Computed values

With DFT-HSE06, we obtain for hexagonal AlB₂ in P6/mmm, No. 191 (uniaxial strain ε = +1% along [1-100]) a mean atomic volume of 9 Å³/atom.
With HSEsol, we obtain for trigonal WMo₃Se₃Te₅ in P3m1, No. 156 a theoretical smallest direct gap of 1.176 eV.